Calculated properties

formula  space group  theory  theoretical direct bandgap E_g,dir (G0W0 with SOC) [eV]  theoretical E_g,dir − E_g (G0W0+SOC) [eV]
hexagonal K1 Na1 Te1  P6₃/mmc  G0W0@r2SCAN (with r2SCAN's spin-orbit coupling added)  3.35  0.00